Calculations on Tc2MoV6 (#12) with r2SCAN yield a formation energy per atom of -0.30 eV per atom. Calculations on BeMgTe2 (#122) with HSE06+D3 yield a volume per atom of 26.1 Å³ per atom. With HSE06, we obtain for NaBa5GeBiO2 (#58) a net spin moment of 0.00 μB/atom. Calculations on the (11-20) surface of Sr3YScO6 (R-3c) with r2SCAN yield an IP of 3.95 eV. Calculations on LiZnGaAs2 (I212121) with r²SCAN+rVV10 yield a formation energy per atom of -0.49 eV per atom. Calculations on K2Zn13Te14 (P42/nmc) with r²SCAN+rVV10 yield a Wulff shape elongation of 1, an equilibrium morphology flatness of 2.03, a Wulff area fraction of the main facet family of 50 %, an average surface energy of the equilibrium crystal shape of 0.33 J/m², an E_f of a 5 nm nanoparticle of -0.499 eV per atom and a sphericity Ψ of the equilibrium particle shape of 0.76. With r2SCAN, we obtain for Al8Ni9Si8 (#216) a theoretical density of 4.84 g/cc, an E_compound − E_competing phases of 16 meV atom⁻¹, an E_coh per atom of 4.85 eV per atom and a density of states at the Fermi level of 0.35 per eV per atom. With r2SCAN, we obtain for Y3Ca2Ge3 (#193) a compression modulus of 61 GPa. With r2SCAN, we obtain for a (001)-oriented surface of Ir5Si4 (#10) a surface energy γ of 1.69 J/m². With r²SCAN+rVV10, we obtain for HfRbON (#160) a shear modulus μ of 74 GPa and a Young's modulus of elasticity of 184 GPa. With r²SCAN+rVV10, we obtain for PdSr8 (#225) a formation energy per atom of -0.16 eV per atom. With r2SCAN, we obtain for SnCr2F8 (#13) a net spin moment of 0.00 μB/atom. Calculations on Sr2TiVO6 (I4/mmm) with r²SCAN+U yield a volume per atom of 11.7 Å³ per atom. With r2SCAN, we obtain for TiTa3Re4 (R-3m) a net spin moment of 0.00 μB/atom. Calculations on ZnCa2Ge2O7 (#113) with r2SCAN yield a net spin moment of 0.00 μB/atom. Calculations on CaBa3S4 (#65) with r²SCAN+rVV10 yield a theoretical density of 3.98 g/cc, an E_compound − E_competing phases of 57 meV atom⁻¹ and an E_coh per atom of 5.04 eV per atom. Calculations on Co3FeC2 (#6) with r2SCAN yield a theoretical density of 7.71 g/cc, an E_compound − E_competing phases of 319 meV atom⁻¹, an E_coh per atom of 5.43 eV per atom and a density of states at the Fermi level of 0.58 per eV per atom. Calculations on Sc6Ta3C8 (P-31m) with r2SCAN (remark: the magnetic order is undecided) yield a max. atomic moment of 0.03 μB, a magnetization of 0.05 T and an absolute spin polarisation at the Fermi level of 16 %. Calculations on Zr2Ga5Te2 (I4/mmm) with r²SCAN+rVV10 yield a volume per atom of 20.4 Å³ per atom. With r2SCAN, we obtain for NdThGeTaO8 (C2) (remark: 4f moments left out) a net spin moment of 0.00 μB/atom. Calculations on InGa4Sb5 (Imm2) with HSE06 yield a formation energy per atom of -0.24 eV per atom. Calculations on Sr2InO3Cl (P-421m) with HSE06 yield a calculated E_g (direct) of 3.66 eV and a calculated band gap with SOC of 3.66 eV. With r²SCAN+rVV10, we obtain for Cs2VSe3 (C2/m) a theoretical density of 4.20 g/cc, an E_compound − E_competing phases of 14 meV atom⁻¹ and an E_coh per atom of 3.72 eV per atom. Calculations on ZrSiAs (#129) with r2SCAN yield a volume per atom of 18.2 Å³ per atom.